Task: estimate the r²SCAN molecular dynamics result for the recoil ejection of AlCl from the surface of reconstructed a-Al₂O₃ surface with OH, where Cl has displaced OH at 5.4 per square nanometre (kick along the outward normal to the group fragment of 1 Al and 1 Cl as a whole with ligands that it shared with its neighbours, which has 3 Al-O and 1 Cl-Al bonds to the surface and whose Al lies 3.80 Å below the highest atom, 1.11 nm² cell at 0 K, one trajectory after a recoil of 28.84 eV) (remark: a learned potential made the glass).
Answer: rise of the fragment of 1 Al and 1 Cl (at 47.98 fs) 3.57 Å, rise of the fragment of 1 Al and 1 Cl (at 56.17 fs) 4.04 Å, rise of the fragment of 1 Al and 1 Cl (at 64.92 fs) 4.52 Å, rise of the fragment of 1 Al and 1 Cl (at 73.92 fs) 5.00 Å, rise of the fragment of 1 Al and 1 Cl (at 84.36 fs) 5.55 Å and rise of the fragment of 1 Al and 1 Cl (at 94.08 fs) 6.06 Å